DFT results

Formula & Space group & Case & measured & Method & Remark & Surface energy per unit area [J/m²] \\
\hline
TiNbRu2 & P4/mmm & (110) surface, 6.5 Å film & - & GGA-PBE & doubtful: it includes the strain energy of another functional's geometry & 2.23 \\
LiCu$_{3}$ & I4/mmm & (100)-oriented surface, 9.1 Å thick film & - & GGA-PBE & - & 1.09 \\
KYS$_{2}$ & R$\bar{3}$m & (11$\bar{2}$0)-oriented surface, 6.1 Å thick film & - & GGA-PBE & - & 0.74 \\
hcp Co & P6$_{3}$/mmc & (10$\bar{1}$0)-oriented surface, 13.0 Å thick film & Co (β (HCP), P63/mmc): mean surface energy = 2.1 J/m² & GGA-PBE & - & 2.27 \\
Ba$_{2}$Ca$_{5}$ & C2/m & (100)-oriented surface, 13.1 Å thick film & - & GGA-PBEsol & - & 0.48 \\
monoclinic RbSO2F & No. 11 & (001)-oriented surface, thickness t = 13.6 Å & - & PET-OMat-S (machine-learned potential) & - & 0.07 \\
B1 PbTe & - & (110)-oriented surface, 11.6 Å thick film & - & MS2 & doubtful: it includes the strain energy of another functional's geometry & 0.42 \\
ordered Mg$_{0.5}$Zn$_{0.5}$O & I4$_{1}$/amd & (001)-oriented surface, 4.3 Å thick film & - & GGA-PBEsol & - & 0.85 \\
Re & P63/mmc & (10-11) surface, 8.7 Å film & - & MACE-MPA-0 (machine-learned potential) & - & 3.10 \\
VNbN$_{2}$ & Cmc2$_{1}$ & (110)-oriented surface, 7.9 Å thick film & - & GGA-PBE & doubtful: it includes the strain energy of another functional's geometry & 2.77 \\
ordered Ge$_{0.5}$Si$_{0.5}$O$_{2}$ & P2$_{1}$2$_{1}$2 & (010)-oriented surface, 9.4 Å thick film & - & MACE-MPA-0 (machine-learned potential) & - & 1.14 \\
Ge$_{3}$C & P$\bar{4}$m2 & (100)-oriented surface, 16.3 Å thick film & - & GGA-PBE & doubtful: it includes the strain energy of another functional's geometry & 0.45 \\
WC-type MoP & - & (11$\bar{2}$0)-oriented surface, 6.4 Å thick film & - & GGA-PBEsol & - & 2.67 \\
tetragonal NaBH$_{4}$ & P4$_{2}$/nmc & (001)-oriented surface, 8.7 Å thick film & - & GGA-PBEsol & - & 0.16 \\
Al$_{3}$Sb$_{2}$As & P3m1 & (11$\bar{2}$0)-oriented surface, 6.4 Å thick film & - & SCAN & doubtful: it includes the strain energy of another functional's geometry & 0.72 \\
ordered AlP$_{0.2}$As$_{0.8}$ & R3m & (11$\bar{2}$0)-oriented surface, 8.0 Å thick film & - & MS2 & doubtful: it includes the strain energy of another functional's geometry & 0.90 \\
ordered InP$_{0.5}$As$_{0.5}$ & P3m1 & (11$\bar{2}$0)-oriented surface, 6.4 Å thick film & - & PET-OMat-S (machine-learned potential) & - & 0.47 \\
Fe3Ni & Fm-3m & (110) surface, 7.9 Å film & - & MEAM (force field) & - & 2.21 \\
Hg & P6$_{3}$/mmc & (11$\bar{2}$0)-oriented surface, 21.1 Å thick film & - & GGA-PBEsol & - & 0.27 \\
PtBi2 & I4/mmm & (100) surface, 6.8 Å film & - & GGA-PBEsol & - & 0.71 \\
ordered In$_{0.5}$Al$_{0.5}$N & I$\bar{4}$2d & (110)-oriented surface, 6.6 Å thick film & - & PW91 & doubtful: it includes the strain energy of another functional's geometry & 1.76 \\
Mo & - & (311)-oriented surface, 4.7 Å thick film & Mo (Im-3m): mean surface energy = 2.6 J/m² & PET-OMat-S (machine-learned potential) & - & 2.88 \\
rock-salt KCl & Fm-3m & (001) surface, 15.6 Å film & surface energy = 0.11 J/m² ((001) face, extrapolated to 0 K, cleavage or contact angle) & GGA-PBE & doubtful: it includes the strain energy of another functional's geometry & 0.16 \\
ZrSiC$_{2}$ & P6$_{3}$mc & (10$\bar{1}$0)-oriented surface, 14.2 Å thick film & - & PET-MAD-S 1.6 (machine-learned potential) & - & 1.01 \\
ZrMoN$_{2}$ & P$\bar{6}$m2 & (11$\bar{2}$0)-oriented surface, 6.0 Å thick film & - & DFT-LDA & doubtful: it includes the strain energy of another functional's geometry & 2.23 \\
TiVO$_{4}$ & Pmn2$_{1}$ & (010)-oriented surface, 3.7 Å thick film & - & GGA-PBE & - & 0.40 \\
Ni2B & I4/mcm & (101) surface, 4.8 Å film & - & vdW-DF2 & doubtful: it includes the strain energy of another functional's geometry & 1.65 \\
CoWP & Pnma & (010)-oriented surface, 3.7 Å thick film & - & rev-vdW-DF2 & doubtful: it includes the strain energy of another functional's geometry & 2.61 \\
low cristobalite (SiO$_{2}$) & - & (001)-oriented surface, 15.5 Å thick film & SiO2 (phase not stated): mean surface energy = 0.3 J/m² & PBE+D3 & doubtful: it includes the strain energy of another functional's geometry & 2.11 \\
ZnSnAsSb & R3m & (11-20) surface, 4.3 Å film & - & PET-MAD-S 1.6 (machine-learned potential) & - & 0.48 \\
ordered Ge$_{0.5}$Sn$_{0.5}$S$_{0.5}$Se$_{0.5}$ & R3m & (11$\bar{2}$0)-oriented surface, 8.0 Å thick film & - & r²SCAN & - & 0.20 \\
cubic V$_{4}$GaS$_{8}$ & - & (001)-oriented surface, 14.6 Å thick film & - & r²SCAN & doubtful: it includes the strain energy of another functional's geometry & 0.38 \\